At the optB88-vdW//rev-vdW-DF2 level, Al(CH₃)₃* + MoO₂Br₂* → Al(CH₃)₃Br* + MoO₂Br* on Mo(111) (remark: the same calculation in rev-vdW-DF2 missed its lab check; close to its periodic image, so may depend on the cell's size; a much lower path may exist; only an estimate, as no saddle converged; further bonds break past the saddle) shows a ΔE‡ from the separately adsorbed reactants of 2.48 eV.
At the rev-vdW-DF2 level, the reaction CH2* + O* → CH* + OH* on Ru(10-15) (remark: this method missed its lab check) shows a ΔE‡ from the separately adsorbed reactants of 1.34 eV.